Simulation summary

* InSc2AlO6 [Cm]: GGA-PBEsol (remark: doubtful: the cell and its end members may not have kept one structure) ΔE_mix vs. Cm InSc3O6 and Cm InAl3O6 32.50 meV/atom